DFT results

[r2SCAN] BiTa7O19 (P6322, No. 182): electron mass (in the ab plane) = 2.1 m_e, electron mass (along c) = 10 m_e
[r2SCAN] Li3CeSb2 (P-3m1, No. 164): electron mass (in the ab plane) = 0.38 m_e, electron mass (along c) = 0.49 m_e
[r2SCAN+U] CaMn2Cm2Ti2O12 (P1, No. 1): electron mass (along c) = 0.42 m_e, electron mass (at 9° from [110]) = 4.5 m_e, electron mass (at 9° from [1−10]) = 9.7 m_e
[r2SCAN+rVV10] C2H3ClCu2N4S (C2/c): electron mass (along b) = 10 m_e, electron mass (at 5° from [101]) = 14 m_e, electron mass (at 19° from [10−1]) = 25 m_e
[r2SCAN+rVV10] K2CaEuSb2 (P-4m2, No. 115): electron mass (in the ab plane) = 0.83 m_e, electron mass (along c) = 0.62 m_e
[r2SCAN] Rb2Sr2IrO6 (C2/m, No. 12): electron mass (along a) = 2.2 m_e
[r2SCAN+rVV10] C9H11CdCl2NO6 (P-1): electron mass (at 25° from a) = 2.7 m_e, electron mass (at 16° from c) = 7.8 m_e, electron mass (at 9° from the normal to the ac plane) = 17 m_e
[r2SCAN+U] NiFe2Ti3(PO4)6 (P1): electron mass (at 10° from [111]) = 14 m_e, electron mass (at 11° from [1−10]) = 36 m_e, electron mass (at 16° from the normal to the ab plane) = 50 m_e
[r2SCAN] K3ErSi3O8(OH)2 (Pnma, No. 62): electron mass (along b) = 0.46 m_e, electron mass (along c) = 0.50 m_e, electron mass (along a) = 0.50 m_e
[r2SCAN+rVV10] NaZnInCl4 (P21/m, No. 11): electron mass (at 2° from c) = 0.69 m_e, electron mass (along b) = 1.1 m_e, electron mass (at 2° from the normal to the bc plane) = 2.6 m_e
[r2SCAN+rVV10] Ba2SrBi2 (Ibam, No. 72): electron mass (along c) = 0.15 m_e, electron mass (along a) = 0.16 m_e, electron mass (along b) = 0.31 m_e
[r2SCAN+rVV10] CaBi2O4 (C2/m, No. 12): electron mass (at 15° from the normal to the bc plane) = 0.35 m_e, electron mass (along b) = 0.48 m_e, electron mass (at 15° from c) = 1.1 m_e
[r2SCAN] Na2Mn2TiSe6 (C2/m, No. 12): electron mass (along b) = 1.2 m_e, electron mass (at 16° from the normal to the bc plane) = 1.9 m_e, electron mass (at 16° from c) = 5.0 m_e
[r2SCAN+rVV10] K2CuVS4 (Fddd): electron mass (along a) = 1.8 m_e, electron mass (along b) = 2.4 m_e, electron mass (along c) = 16 m_e
[r2SCAN] Ca2MnP2 (Ibam): electron mass (along c) = 0.47 m_e, electron mass (along b) = 0.59 m_e, electron mass (along a) = 1.6 m_e
[r2SCAN] SrNpO3 (Imma, No. 74): electron mass (along c) = 2.8 m_e, electron mass (along a) = 3.8 m_e, electron mass (along b) = 5.0 m_e